## C2H5OH adsorbed on bare Re(0001), molecular adsorbate, areal density 0.95 nm⁻²
rev-vdW-DF2 results
min. d(O–Re), adsorbate O to surface Re: 2.32 Å